First-principles data

Formula & Symmetry & System & Functional & Remark & Result \\
\hline
(101) face of alpha-cristobalite SiO2 carrying 4.9 hydroxyls per square nanometre as single silanols & - & surface O atom (bonded to Si, and to Si of the adsorbate; 0.4 Å below the adsorbate-free surface's top heavy atom) beside the adsorbed product of the step O-H* + SiPh(OMe)3 → O-Si(OMe)3* + C6H6, coverage 0.61 per nm² & r2SCAN on r2SCAN+rVV10 geometries & the product may have lower forms & Bader charge of O (ground state) -1.63 e; Bader charge of O (with the core hole, counting its charge) -0.91 e \\
bare Si(100) slab with p(2×2) dimer buckling & - & O atom (in OH; bonded to H, and to Si of the surface; one of 2 alike) of reacted H2O2 (split into 2 × OH (on Si)), coverage 0.85 per nm² & r2SCAN on r2SCAN+rVV10 geometries & other products may be lower & Bader charge of O (ground state) -1.44 e; Bader charge of O (with the core hole, counting its charge) -0.85 e; adsorbate's gain of Bader electrons with the core hole (which overstates the charge transfer) 0.22; range of the initial-state O 1s shifts over the like atoms (highest less lowest) 0.10 eV \\
clean monoclinic HfO2(001) surface & - & O atom (bonded to H and C, and to 2 Hf of the surface; donating an H bond to O) of intact adsorbed EtOH, coverage 0.95 per nm² & r2SCAN on r2SCAN+rVV10 geometries & the surface is metastable, as it has a lower form; at best metastable, as a reacted form is lower & Bader charge of O (ground state) -1.29 e; Bader charge of O (with the core hole, counting its charge) -0.82 e; adsorbate's gain of Bader electrons with the core hole (which overstates the charge transfer) 0.22 \\
ordered Hf0.5Zr0.5O2 & Pc & Au replacing Hf (Au(Hf)), polar orthorhombic phase, Hf and Zr in alternate (001) planes, charge -1, atom: O with 1 Au at 2.00 Å, 1 Hf at 2.14 Å and 1 Zr at 2.18 Å, 2.0 Å from the defect & r2SCAN meta-GGA & - & Bader charge of O (ground state) -1.13 e; change in the Bader charge of O (from the perfect crystal) 0.19 e \\
alpha-Al2O3 & R-3c & vacancy–H complex (V(O)–H(i)), charge +1, atom: O with 4 Al at 1.87 to 1.96 Å, 2.5 Å from the defect & r2SCAN meta-GGA & the H fills the vacancy & Bader charge of O (ground state) -1.68 e; change in the Bader charge of O (from the perfect crystal) -0.01 e \\
ZnGaInO4 & P2/m & H–O complex (H(i)–O(i)), Ga and Zn ordered in rows, charge +1, on the O site with 1 Ga at 1.94 Å and 3 In at 2.21 to 2.23 Å, atom: O with 1 H at 0.99 Å, 2 Ga at 2.00 to 2.02 Å, 1 Zn at 2.16 Å and 1 O at 2.57 Å, 1.0 Å from the defect & r2SCAN meta-GGA & - & Bader charge of O (ground state) -1.33 e; change in the Bader charge of O (from the perfect crystal) -0.03 e \\
hydroxylated MgO(111) (13.1 bridging OH/nm²) & - & O atom (bonded to O and 3 Mg of the surface) of reacted atomic O (turned into HO2 (with OH from the slab, on Mg)), coverage 1.09 per nm² & r2SCAN on r2SCAN+rVV10 geometries & other products may be lower & Bader charge of O (ground state) -0.82 e \\
bixbyite In2O3 & Ia-3 & F–Zn complex (F(O)–Zn(In)), charge 0, on the In site with 6 O at 2.13 to 2.23 Å & r2SCAN meta-GGA & - & Bader charge of O (one atom 3.2 Å from the defect's centre) -1.28 e; Bader charge of O (one atom 3.3 Å from the defect's centre) -1.29 e; Bader charge of O (one atom 3.5 Å from the defect's centre) -1.28 e; Bader charge of O (one atom 3.6 Å from the defect's centre) -1.29 e; Bader charge of O (one atom 4.3 Å from the defect's centre) -1.29 e; Bader charge of O (one atom 4.4 Å from the defect's centre) -1.29 e \\
bare NiAl(110) surface & - & O atom (bonded to C, and to Al of the surface; one of 2 alike) of intact adsorbed CO2, coverage 1.08 per nm² & r2SCAN on r2SCAN+rVV10 geometries & at best metastable, as a reacted form is lower & Bader charge of O (ground state) -1.33 e; Bader charge of O (with the core hole, counting its charge) -0.83 e; adsorbate's gain of Bader electrons with the core hole (which overstates the charge transfer) 0.64 \\
monoclinic ZrO2 & P21/c & C on O's site next to a vacancy of O, charge 0, on the O site with 3 Zr at 2.05 to 2.16 Å and the O site with 4 Zr at 2.15 to 2.27 Å & r2SCAN meta-GGA & - & Bader charge of O (one atom 5.0 Å from the defect's centre) -1.33 e; Bader charge of Zr (one atom 5.0 Å from the defect's centre) 2.66 e; Bader charge of O (one atom 5.1 Å from the defect's centre) -1.35 e \\
bare InP(110) surface & - & O atom (bonded to C, and to In of the surface) of intact adsorbed acetic acid, coverage 0.68 per nm² & r2SCAN on r2SCAN+rVV10 geometries & less sure, as electrons probably drifted into a level that the hole pulls down & Bader charge of O (with the core hole, counting its charge) -0.74 e; adsorbate's gain of Bader electrons with the core hole (which overstates the charge transfer) 0.22 \\
gaseous tetraethoxysilane (Si(OEt)4) & - & O atom (bonded to C and Si; one of 4 alike), isolated molecule & r2SCAN on r2SCAN+rVV10 geometries & - & Bader charge of O (ground state) -1.40 e; Bader charge of O (with the core hole, counting its charge) -0.78 e \\
Ru(0001), with a quarter layer of O in hcp hollows (2×2) & - & surface O atom (bonded to 3 Ru, and to Zr of the adsorbate; 0.1 Å above the adsorbate-free surface's top heavy atom) beside intact adsorbed ZrCp(NMe2)3, coverage 0.99 per nm² & r2SCAN on r2SCAN+rVV10 geometries & - & Bader charge of O (ground state) -1.05 e; Bader charge of O (with the core hole, counting its charge) -0.75 e \\
ZnO & - & F–Na complex (F(O)–Na(Zn)), charge 0, atom: O with 3 Zn at 1.91 to 1.92 Å and 1 Na at 2.16 Å, 2.2 Å from the defect & r2SCAN meta-GGA & - & Bader charge of O (ground state) -1.29 e; change in the Bader charge of O (from the perfect crystal) -0.02 e \\
uncovered (110) face of tantalum & - & O atom (bonded to H and C, and to 2 Ta of the surface) of intact adsorbed MeOH, coverage 0.81 per nm² & r2SCAN on r2SCAN+rVV10 geometries & at best metastable, as a reacted form is lower & Bader charge of O (ground state) -1.34 e; Bader charge of O (with the core hole, counting its charge) -0.99 e; adsorbate's gain of Bader electrons with the core hole (which overstates the charge transfer) 0.62 \\
bare rutile SnO2(110) & - & O atom (in ClMoO2; bonded to Mo, and to Sn of the surface) of the adsorbed product of the step MoO2Cl2 → MoO2Cl* + Cl*, coverage 0.78 per nm² & r2SCAN on r2SCAN+rVV10 geometries & the product may have lower forms & Bader charge of O (ground state) -0.95 e \\